Task: estimate the HISS result for AuCuGa2Te4 (I-42m).
Answer: calculated min. direct gap 0.700 eV and reciprocal of the direction-averaged inverse hole effective mass 0.160 m₀

Task: estimate the HSE result for GaAl2P2Sb (I-4m2) (under uniaxial strain of -3.6% in the [001] direction, other dimensions fixed).
Answer: calculated min. direct gap 1.651 eV